With TASK, we obtain for rhombohedral KB2BiO6 (R-3, rhombohedral) (in the unit cell of KB2SbO6) a theoretical band gap of 2.7 eV. Calculations on tetragonal V5RuGe2 (P-4m2, tetragonal) with DFT (PBEsol) yield an E_form of -0.5 eV/atom. With DFT-LDA, we obtain for Mg2HgPb (Fm-3m) a Hill-averaged shear modulus G_H of 16.78 GPa, a Hill Young's modulus E_H of 45.61 GPa, an elastic tensor component C11 of 83.29 GPa, an elastic tensor component C12 of 39.20 GPa, an elastic tensor component C44 of 13.97 GPa and a ν (Hill average) of 0.359. Calculations on YSc3C2Te2 (P3m1) with DFT-LDA (remark: doubtful: it includes the strain energy of another functional's geometry) yield an E_form of -0.9 eV/atom.